Calculated properties

monoclinic TaNb<sub>2</sub>P<sub>3</sub> (tantalum niobium phosphide) (Cm, #8), Cm order with 42% unlike pairs; PBE (remark: doubtful: it includes the strain energy of another functional's geometry); E<sub>rel</sub> (reference: Cm ordering, 25% unlike pairs): -0.370 meV/atom